DFT results

Rb2TlLuF6 [P2_1] by HSE06 → calculated band-gap energy 5.36 eV
LiPd2GaO6 [C2/c] by r2SCAN → magnetization M 0.00 μ_B/atom
W5FeB4 [P4/m] by PBE → volume per atom 11.1 Å^3/atom
NaTl2LaF6 [C2/c] by r2SCAN+rVV10 → formation energy per atom -3.08 eV per atom
SrNi3Cu2Si3 [Cmcm] by r2SCAN → volume per atom 14.4 Å^3/atom
RbGaMoI7 [Cmc2_1] by r2SCAN+rVV10 → formation energy per atom -0.73 eV per atom
Hf5CuAl2 [I4/mcm] by r2SCAN → volume per atom 19.3 Å^3/atom
Cs2AgCuO2 [Imm2] by r2SCAN → magnetization M 0.00 μ_B/atom